DFT results

Formula, Space group, Functional, Magnetisation [T], Spin polarisation at Fermi level [%]
AtCaK2O6, Fm-3m, r²SCAN, 0.075, -100
RbCuTiTe2Se, P21/m, r²SCAN+rVV10, 0.006, 45